WO3 (space group P212121)
functional: DFT (r2SCAN)
electronic permittivity: 4.41
lowest optical vibration: 36 cm⁻¹
highest vibration at Γ, with the longitudinal shift: 1005 cm⁻¹
largest principal refractive index: 2.10
largest principal Born charge of W: 12.47 e
measured: WO3 (P21/c): electronic permittivity 5 (300 K)

orthorhombic ErO6Sc3 (space group Ibca, no. 73)
functional: DFT-PBEsol
electronic permittivity: 4.50
lowest optical vibration at Γ: 105 cm⁻¹
highest vibration at Γ, with the longitudinal shift: 685 cm⁻¹
mean frequency of the polar vibrations: 312 cm⁻¹

monoclinic Br2Cl2GePb (space group P21, no. 4)
functional: DFT (r2SCAN)
electronic permittivity: 4.95

Hg2TiTe4 (space group I-4)
functional: DFT (r2SCAN)
electronic permittivity: 13.33

rhombohedral Br2SeSn2 (space group R-3m, no. 166)
functional: DFT (r2SCAN)
electronic permittivity: 8.67

monoclinic CsNbO6W (space group Cc, no. 9)
functional: DFT (r2SCAN)
electronic permittivity: 4.65
lowest optical vibration at Γ: 39 cm⁻¹
highest vibration at Γ, with the longitudinal shift: 963 cm⁻¹
mean frequency of the polar vibrations: 91 cm⁻¹

monoclinic Be2F5Li (space group C2, no. 5)
functional: DFT (r2SCAN)
electronic permittivity: 1.82

Ag2PdCl4 (space group P4/mmm)
functional: DFT (r2SCAN)
electronic permittivity: 4.20
lowest optical vibration: -88 cm⁻¹
highest vibration at Γ, with the longitudinal shift: 344 cm⁻¹